{"formula": "NaBaAlWO₆(211) surface", "sg": "P4/nmm", "xc": "r2SCAN", "surface energy σ [J/m²]": 1.06}